With DFT-r2SCAN, we obtain for Cd3S2Se (space group Immm) a density ρ of 6.259 g/cm^3, an avg. NN distance r_NN of 2.728 Å, a unit cell dimension a of 3.913 Å, a unit cell dimension b of 5.545 Å, a lattice parameter c of 11.75 Å and a Cd-site bond length averaged over the 6 nearest neighbours of 2.770 Å.